Simulation summary

With DFT (LDA), we obtain for the (110) surface of W (space group Im-3m) (6.7 Å film) a density of states N(E) averaged over approximately E_F ± 0.2 eV of 0.914 states/eV per atom.
Calculations on a (100) slab of tetragonal tungsten titanium oxide (WTiO₄) (space group I4̄m2) (3.9 Å film) with DFT-PBE yield a density of states N(E) averaged over approximately E_F ± 0.2 eV of 0.504 states/eV per atom.
With DFT-PBE, we obtain for orthorhombic WTaGe₂Si₂ (space group Amm2) a density of states N(E) averaged over approximately E_F ± 0.2 eV of 0.256 states/eV per atom.
Calculations on tetragonal intermetallic CrNi₃ (space group I4/mmm) with DFT-PBE (remark: not the ground state) yield a density of states N(E) averaged over approximately E_F ± 0.2 eV of 0.941 states/eV per atom, an average band velocity magnitude at E_F of 2.486 10⁵ m/s, a spin polarization around the Fermi energy of 38.54 % and a largest local spin magnetic moment μ_spin of 1.346 μ_B.
With DFT-PBEsol, we obtain for a (100) thin film of manganese aluminum germanide (about 8 Å thick, with Fe for the outermost Mn) a density of states N(E) averaged over approximately E_F ± 0.2 eV of 0.609 states/eV per atom, a spin polarization around the Fermi energy of -13.25 % and a largest local spin magnetic moment μ_spin of 2.155 μ_B.
Calculations on a rhombohedral Pb₂PF(112̄0) slab (space group R3̄m) (6.2 Å film) with DFT-PBE yield a density of states N(E) averaged over approximately E_F ± 0.2 eV of 0.287 states/eV per atom.
With r²SCAN+D3(BJ), we obtain for a sheet of 1T-TiSe2 (space group P-3m1) (5 layers) a density of states N(E) averaged over approximately E_F ± 0.2 eV of 0.222 states/eV per atom.
With DFT-PBEsol, we obtain for a (111) thin film of nickel disilicide (about 9 Å thick, with V for the outermost Si) a density of states N(E) averaged over approximately E_F ± 0.2 eV of 0.714 states/eV per atom, a spin polarization around the Fermi energy of 68.84 % and a largest local spin magnetic moment μ_spin of 1.141 μ_B.
Calculations on costibite cobalt antimony sulfide (space group Pmn2₁) with DFT-PBE (remark: doubtful) yield a density of states N(E) averaged over approximately E_F ± 0.2 eV of 0.203 states/eV per atom.
Calculations on a tetragonal ruthenium oxide(001) slab (space group P4₂/mnm) (7.7 Å film) with PBE+D2 yield a density of states N(E) averaged over approximately E_F ± 0.2 eV of 0.490 states/eV per atom.
Calculations on cubic copper (space group Fm3̄m) with DFT-r2SCAN yield a density of states N(E) averaged over approximately E_F ± 0.2 eV of 0.291 states/eV per atom and an average band velocity magnitude at E_F of 11.39 10⁵ m/s.
With DFT-PBE, we obtain for the (001) surface of GaHg (space group P213) (11.4 Å film) a density of states N(E) averaged over approximately E_F ± 0.2 eV of 0.318 states/eV per atom.
Calculations on a CrB-type niobium monoboride(001) slab (4.8 Å film) with DFT-PBEsol yield a density of states N(E) averaged over approximately E_F ± 0.2 eV of 0.398 states/eV per atom.
Calculations on 3R-calcium disilicide (space group R3̄m) with DFT-r2SCAN yield a density of states N(E) averaged over approximately E_F ± 0.2 eV of 0.238 states/eV per atom and an average band velocity magnitude at E_F of 3.892 10⁵ m/s.
With DFT-PBE, we obtain for a (0001) thin film of indium (about 14 Å thick, with Ag for the outermost In) (remark: doubtful) a density of states N(E) averaged over approximately E_F ± 0.2 eV of 0.328 states/eV per atom.
With DFT-PBEsol, we obtain for monoclinic Ta₃CN₂ (space group Cm) a density of states N(E) averaged over approximately E_F ± 0.2 eV of 0.446 states/eV per atom.
With DFT-PBEsol, we obtain for an orthorhombic Co₂W₂BAs(100) slab (space group Pmn2₁) (6.8 Å film) a density of states N(E) averaged over approximately E_F ± 0.2 eV of 0.940 states/eV per atom.
Calculations on a (001) slab of orthorhombic zirconium titanium nitride (ZrTi₂N₃) (space group Immm) (18.6 Å film) with DFT-PBE yield a density of states N(E) averaged over approximately E_F ± 0.2 eV of 0.441 states/eV per atom.
Calculations on SrAg2Si2 (space group I4/mmm) with r²SCAN+D3(BJ) yield a density of states N(E) averaged over approximately E_F ± 0.2 eV of 0.286 states/eV per atom.
With DFT-PBE, we obtain for a (010) thin film of titanium monosilicide (about 8 Å thick, with Ta for the outermost Ti) a density of states N(E) averaged over approximately E_F ± 0.2 eV of 0.664 states/eV per atom.
With rev-vdW-DF2, we obtain for cubic intermetallic HfRh₃ (space group Pm3̄m) a density of states N(E) averaged over approximately E_F ± 0.2 eV of 0.898 states/eV per atom and an average band velocity magnitude at E_F of 4.277 10⁵ m/s.
With WC, we obtain for a (001) thin film of scandium mononitride (about 14 Å thick, with Ti for the outermost Sc) a density of states N(E) averaged over approximately E_F ± 0.2 eV of 0.320 states/eV per atom and a largest local spin magnetic moment μ_spin of 0.000 μ_B.
Calculations on a tetragonal intermetallic RuIr(110) slab (space group P4/mmm) (9.5 Å film) with DFT-PBEsol yield a density of states N(E) averaged over approximately E_F ± 0.2 eV of 1.287 states/eV per atom.
With DFT (LDA), we obtain for monoclinic ordered Ge₀.₂₅Si₀.₇₅ (space group C2) a density of states N(E) averaged over approximately E_F ± 0.2 eV of 0.113 states/eV per atom.